Computed values

diamond cubic Si (space group Fd-3m), Al on Si's site next to Ga on Si's site, charge -1, spin 1/2, about C3v symmetry, nucleus: Si with 4 Si at 2.35 to 2.36 Å, 6.09 Å from the atom with the most spin, mean of 3 alike; PBEsol on HSE06 geometries; net spin on the atom (in its Voronoi cell) 0.026 electrons